At the DFT (PBEsol) level, YNbO4 in C2/m shows a total-energy difference E − E_I41/a of 91.72 meV/atom.
According to DFT (PBEsol), orthorhombic PbWO4 (lead(II) tungstate) in Cmcm (remark: doubtful: two programs disagree under PBEsol) has a total-energy difference E − E_I41/a of 39.67 meV/atom.
At the DFT (PBEsol) level, monoclinic CaWO4 (calcium tungsten oxide) in P2/c (remark: doubtful: two programs disagree under PBEsol) shows a total-energy difference E − E_I41/a of 4.27 meV/atom.